Calculated properties

Compound  Theory  Remark  E$_{ad}$ from the free atom, after surface incorporation or rearrangement [eV]
isolated Al adatom on Al(111) with in-surface Ir at a concentration of 1/4 ML  r2SCAN+rVV10  this method missed its lab check on metal adatoms; a lower site may have been missed; the added element's arrangement is assumed; one such structure, met by chance  -5.157